otherwise H-passivated Si(001)-2×1 surface, reaction Si3H8(g) → Si2H5* + SiH3* (dissociative adsorption) at the two atoms of one dimer (bare Ge and bare Ge), 2.36 nm² slab cell | transition-state theory on HSE06-D3(BJ)//r²SCAN+rVV10 (remark: r2SCAN+rVV10 missed its lab check on barriers) | log10 of the rate constant of crossing the barrier in s⁻¹ (from the adsorbed state, 800 °C) 9.9 | log10 of the rate constant of crossing the barrier in s⁻¹ (from the adsorbed state, 1000 °C) 10.2
the reaction SiH3F* → SiH3* + F* on Si/Ti-terminated C54-TiSi2(131) (axes a < b < c) | harmonic transition-state theory on optB88-vdW//rev-vdW-DF2 (remark: the same calculation in rev-vdW-DF2 missed its lab check on barriers) | log10 of the forward rate constant in s⁻¹ (200 °C) 10.9 | log10 of the forward rate constant in s⁻¹ (300 °C) 11.2 | log10 of the forward rate constant in s⁻¹ (400 °C) 11.4 | log10 of the backward rate constant in s⁻¹ (300 °C, per site at unit coverages) 1.8 | log10 of the reaction probability per collision from the gas (300 °C) 0.0
CH3CH(CH2)CH3 adlayer on Al-terminated Al3Ta(110), simulation cell of 1.4 nm² in the surface plane | optB88-vdW//rev-vdW-DF2 (remark: not checked against measurements; at best metastable in rev-vdW-DF2; may be far too high, as forms that rebuild the surface were set aside) | mean formation energy per adsorbate (6.5 per nm², against CH4(g) and H2(g)) 3.11 eV
phosphorus at the Σ3 (111) coherent twin boundary with a [1-10] tilt axis in fcc rhodium, substitutional at Rh site, 3.2 solute atoms/nm² | r²SCAN | shortest P-Rh distance 2.51 Å | Bader charge of the P solute -0.10 e | expansion normal to the boundary, relative to the clean one -0.03 Å
Ge(100)-(2×1):H,OH (one of each per dimer, OH at the same end of every dimer in a row), band of the Ge-O stretch of OH bonded to Ge (4 modes per cell), lateral cell size 1.3 nm² | rev-vdW-DF2 (remark: not checked against measurements) | infrared intensity (per cell, field normal to the surface) 89 km/mol
single In atom on S-deficient freestanding monolayer 1H-MoS2, two neighbouring S atoms removed from the top surface, as adsorbed, bottom-side approach | r²SCAN+rVV10 | Bader charge of In 0.72 e | Hirshfeld moment of In 0.00 μB | net spin moment 1 μB | shortest In-S distance 2.85 Å
H3PO4-induced splitting of Si(OSiH3)(OH)2-OH (SiO2 model cluster) at its Si–O bond under aqueous conditions, plus 3 explicit H2O, etchant conc. 1 M, proceeding associatively | r²SCAN-D4/SMD//B3LYP-D4 (remark: this method missed its lab check; the change with temperature is unreliable) | log10 of the Eyring rate per bond in s⁻¹ (80 °C, 1 mol/L of etchant) 3.5 | log10 of the Eyring rate per bond in s⁻¹ (160 °C, 1 mol/L of etchant) 3.3
Pca2₁ ZrO2 with 6.25% Ce on the cation sites, film orientation (111), biaxial strain -2%, one Zr30Ce2O64 SQS, switching path: uniform, via Pbcm, oxygen through the cation planes | HSE06 on r²SCAN+rVV10 geometries (remark: not checked against measurements) | switching barrier 149.1 meV per formula unit
bare monoclinic ZrO2(-111), C atom (bonded to O and 2 C, and to O of the surface) of intact adsorbed hexafluoroacetylacetone (enol), coverage 0.75 per nm² | r²SCAN on r²SCAN+rVV10 geometries (remark: at best metastable, as a reacted form is lower) | Bader charge of C (ground state) 1.09 e | Bader charge of C (with the core hole, counting its charge) -0.02 e | adsorbate's gain of Bader electrons with the core hole (which overstates the charge transfer) 0.66
O vacancy with 2 added H atoms near the amorphous HfO2/amorphous InGa3Zn2O8 interface, z = 0.1 Å into amorphous HfO2, with z = 0 at interface 2 | HSE (remark: one site in one model; one charge is only metastable; the passivant doesn't stay bonded at the defect; includes a wider rearrangement of the stack; this method missed its lab check) | transition level above valence band of amorphous InGa3Zn2O8 (+4/+3) 4.18 eV
gas-phase dissociative ionization e⁻ + Me2NNH2 → CH3N(CH2)NH2 + H⁺ + 2 e⁻, parent molecule: 1,1-dimethylhydrazine | B2GP-PLYP-D3(BJ)//ωB97X-D3(BJ) (remark: this method's mean absolute error is over its lab check's limit) | thermochemical threshold energy at 0 K 17.42 eV
model of the native oxide film on cobalt, wurtzite CoO(0001) with bridging OH at a surface density of 5.7 nm⁻², full inhibitor layer of pyridine (bound by pyridine → pyridine*), 1.40 nm² supercell, coverage of 2.8 molecules/nm² | transition-state theory on rev-vdW-DF2//r²SCAN+rVV10 (remark: r2SCAN+rVV10 missed its lab check on layers' densities and losses; this layer may not form; this method nearly closes the oxide's gap) | log10 of the rate constant of molecular desorption in s⁻¹ (150 °C) 0.8 | log10 of the rate constant of molecular desorption in s⁻¹ (250 °C) 3.9 | log10 of the rate constant of molecular desorption in s⁻¹ (350 °C) 6.0 | log10 of the rate constant of molecular desorption in s⁻¹ (450 °C) 7.4
initially clean Si(100)-p(2×2) with buckled dimers after adsorption of 10.2 Br atoms per nm², removal of one surface atom as SiBr4(g), lateral cell area of 1.18 nm² | r²SCAN+rVV10 (remark: not checked against measurements; a rebuilt layer, which a real surface needn't reach; an upper bound) | removal energy (at the easiest site found, with any ligands taken from the surface) 1.42 eV
HfO2 with an amorphous structure, one H2O molecule, most stable location in one simulation box, center-to-nearest-atom distance in undisturbed glass: 2.1 Å, shortest contact: H···O 1.33 Å | rev-vdW-DF2 on r²SCAN+rVV10 geometries (remark: not checked against measurements; a learned potential made the glass; for the intact gas, which may also react with the glass) | solution energy (from the free gas, negative if bound) -0.14 eV
gaseous TiCl(OiPr)3 | PBE0-D3(BJ) | dipole moment 4.15 D | HOMO energy -7.94 eV | calculated HOMO-LUMO gap 6.86 eV | zero-point energy 778.2 kJ/mol | standard entropy at 298 K 626 J/(mol K) | harmonic wavenumber of the strongest infrared band 1166 cm-1
gaseous AlCl(OtBu)⁺, singlet, rearranged, cation of: (tert-butoxo)chloroaluminium | ωB97X-D3(BJ) | Hirshfeld charge on the Al atom 0.82 e | Hirshfeld charge on the Cl atom -0.05 e
Cl⁻ + MoI dissociation channel of isolated MoClI⁻ | ωB97M-V//ωB97X-D3(BJ) (remark: not checked against measurements) | dissociation energy at 0 K 2.89 eV
HfZrO4 (space group P-1), interstitial P, an ordered alloy | r²SCAN with HSE06 band edges (remark: a lower state may be missing) | highest stable charge 5 e | lowest stable charge -3 e
Hf0.5Zr0.5O2/SiO2 on Si(001), Hf atom (bonded to 6 O at 1.99 to 2.23 Å; at the SiO2/Hf0.5Zr0.5O2 interface nearest the channel's lower face) in a stack | HSE (remark: one small model of the interface) | intrinsic-atomic-orbital (IAO) charge of Hf (ground state) 1.63 e
the gas-phase dissociation CCl2 → CCl + Cl | CCSD(T)//ωB97X-D3(BJ) (remark: not checked against measurements) | bond dissociation energy at 0 K 3.26 eV
gas-phase dissociative electron attachment e⁻ + Si(OMe)3(OCH2CF3) → Si(OMe)2(OCH2CF3) + OCH3⁻ | r²SCAN-D4//ωB97X-D3(BJ) (remark: not checked against measurements) | thermochemical threshold energy at 0 K 3.60 eV
amorphous Al2O3 with 7.2 OH/nm², reaction [C6H13S]* + MoO2Cl2 → Cl* + [C6H13S]MoO2Cl at a full inhibitor layer of hexanethiol (bound by HexSH + OH* → C6H13S* + H2O; 4.5 per nm²), 1.11 nm² supercell, gas pressure 10 Pa | transition-state theory on optB88-vdW//r²SCAN+rVV10 (remark: not checked against measurements; from a constrained structure, not a true saddle; one patch of a glass that a learned potential made; the slab has a lower form; with estimated vibrations) | Arrhenius activation energy of the reaction from the adsorbed state (400 °C) 0.35 eV | log10 of the rate constant of the reaction from the adsorbed state in s⁻¹ (400 °C) 10.6 | log10 of the reverse rate constant in s⁻¹ (400 °C) 11.3 | log10 of the reaction probability per collision (400 °C) -4.0
Al (space group Fm-3m), pair of substitutional titanium (replacing aluminum) and interstitial boron atoms, 108-site supercell, pair separation 2.18 Å, 4 common host neighbors, B coordinated by 5 Al | r²SCAN (remark: not checked against measurements; the interaction reaches far, so further shells and periodic images may matter) | binding energy (positive if they attract) 0.313 eV
Si3Ge (P-4m2) doped with gallium to 2.5×10²⁰ cm⁻³ (2.08% of the germanium sites), long-range-ordered alloy, regularly spaced neutral dopants, constrained to the pristine r2SCAN cell, no SO coupling | TASK on r²SCAN geometries (remark: not checked against measurements) | energy of the conduction valley at 0.33 of the way from Γ to Z relative to the band edge (undoped host) 0.254 eV | change on doping in the energy of the conduction valley at 0.33 of the way from Γ to Z relative to the band edge -0.007 eV